Calculated properties

crystal	space group	method	volume [Å³ per atom]
Ca2YbSe3	P-3m1	r²SCAN+rVV10	25.3